In$_{4}$P$_{3}$Sb (space group No. 38), As-on-Sb substitution (AsSb), 1 in 4 by MACE-MPA-0+D3(BJ) (machine-learned potential) → substitution energy -0.44 eV
monazite-type lanthanum orthovanadate, Hf-on-vanadium substitution (Hf$_{V}$), 1 in 4 by DFT-PBEsol → net spin moment of the cell 1 μB, largest spin moment on one atom 0.351 μB
Ta3NbV (space group C2/m), (010) surface, 9.1 Å film by DFT-r2SCAN → mean distance to the nearest neighbour 2.664 Å, distance between the film's outermost nuclei 6.896 Å, shortest distance between two atoms 2.529 Å
AgCu4Bi (space group F-43m), Pt substituting for Ag, 1 in 4 by DFT-r2SCAN → lattice constant a 7.095 Å, mean distance from the doped site to its 16 nearest neighbours 2.949 Å, change in volume per atom -0.987 %
SrTcO$_{3}$ (space group No. 12), (110) surface, 10.4 Å film by DFT (LDA) → ionization energy 3.94 eV
ZnCdSi$_{2}$As$_{4}$ (space group No. 82) by DFT-PBEsol → mean electron mass 0.06 m_e
Co2AuSi4 (space group R-3m), Ge substituting for Si (10-fold site), 1 in 16 by DFT-PBEsol → density of states within about 0.4 eV of the Fermi level 0.399 states/eV per atom
A15 V$_{3}$Ge (space group No. 223) by r2SCAN+rVV10 → density of states within about 0.4 eV of the Fermi level 1.188 states/eV per atom
Ni2Ge (space group P-62m), neutral Ge vacancy (site 1 of 2), 27-atom cell by optB88-vdW → density of states within about 0.4 eV of the Fermi level 0.732 states/eV per atom
SnGe$_{7}$C$_{2}$ (space group No. 119), neutral Ge antisite on the C site (GeC), 50-atom cell, from the pure elements by DFT (LDA) (remark: doubtful: it includes the strain energy of another functional's geometry) → defect formation energy -3.50 eV
C14 Laves phase KNa$_{2}$, neutral Na self-interstitial (Na$_{i}$), 36-atom cell, K-rich by BLYP → defect formation energy 0.66 eV
IrNiAg$_{5}$ (space group No. 8) by DFT-HSE06 → density of states within about 0.4 eV of the Fermi level 0.447 states/eV per atom
Zr$_{4}$FeCu$_{3}$ (space group No. 123), (110) surface, 6.8 Å film by DFT-r2SCAN → net moment 0.30 μB/atom
LaSbO$_{4}$ (lanthanum orthoantimonate) (space group No. 88), (001) surface, 5.8 Å film by optB88-vdW (remark: doubtful: it includes the strain energy of another functional's geometry) → surface energy 1.05 J/m2
HfPdNiAl (space group No. 186) by PET-OMat-S (machine-learned potential) → lowest optical phonon at the zone centre (negative if imaginary) 86.60 cm⁻¹
MnFe (space group P-3m1), (10-10) surface, 6.3 Å film by DFT-PBEsol (remark: doubtful) → surface energy 3.42 J/m2
LiYF4 (space group I41/a), (001) surface, 5.3 Å film by DFT-PBEsol → electron affinity 1.80 eV
Ag$_{2}$RhAu (space group No. 65) by HISS → density of states within about 0.4 eV of the Fermi level 0.253 states/eV per atom, spin polarisation near the Fermi level -22.28 %, largest spin moment on one atom 1.470 μB
B2 TiRu (space group Pm-3m), Mg substituting for Ru, 1 in 16 by DFT-HSE06 → density of states within about 0.4 eV of the Fermi level 0.185 states/eV per atom
Mg3BN3 (space group P4/mmm), Ga substituting for B, 1 in 8 by DFT-HSE06 → calculated gap between filled and empty levels 1.016 eV
CdI2, Al substituting for Cd in a sheet, 1 in 12 by vdW-DF2 → calculated widest gap near the Fermi level 1.817 eV, calculated gap between filled and empty levels 0.000 eV
Co2BiO6 (space group P-31m) by PBEsol+DMFT → largest lasting moment of a d shell in the paramagnet 0.491 μB, largest instantaneous moment of a d shell 1.457 μB, mass enhancement of the quasiparticles 1.667
Cd$_{5}$HgSe$_{3}$Te$_{3}$ (space group No. 156), I-on-Se substitution (ISe) (site 1 of 3), 1 in 9 by DFT-r2SCAN → lattice constant a 4.547 Å, lattice constant c 22.15 Å, mean distance from the doped site to its 4 nearest neighbours 3.097 Å, change in volume per atom 2.806 %
B2 WMo (space group No. 221), neutral Mo antisite on the W site (MoW), 32-atom cell, Mo-rich by PBEsol+SOC → defect formation energy 0.02 eV